Within r2SCAN+rVV10, the reaction Si-CH3 + NH3 → Si-NH2 + CH4 of one molecule with one Si-CH3 bond in porous organosilicate glass (SiCOH) with a CH3:Si ratio of 2:3 (Si$_{27}$C$_{18}$O$_{45}$H$_{54}$ model) (post-reaction structure, single representative site, starting from Si-C length 1.84 Å, attacked Si coordination 3 O + 1 C, leaving C coordination 3 H + 1 Si, angles at C of 111, 111 and 112 deg to the bond) (remark: the glass is a bond-switching model) is found to have a distance from the attacked Si to the molecule's N of 1.70 Å.
The reaction Si-CH3 + NH3 → Si-NH2 + CH4 of one molecule with one Si-CH3 bond in hydrogenated amorphous silicon carbonitride (SiCN:H) with 39% H (modelled as Si36N22C28H54) (at one 1.86 Å bond picked for a low transition state, with the attacked Si bonded to 2 N and 2 C, and the leaving C to 3 H and 1 Si at angles of 110°, 111° and 112° to the bond, in the product) was studied in r2SCAN+rVV10 (remark: the glass is a bond-switching model), where its distance from the attacked Si to the molecule's N equals 1.71 Å.